First-principles data

We ran PET-MAD on the (112) surface of RhCu3 in I4/mmm and found that its adsorption energy of whole H2O by a learned potential, which relaxed the structures is -0.40 eV.